V-Zr compound V₉Zr (P6̄m2); DFT-PBEsol; enthalpy of formation: 0.35 eV atom⁻¹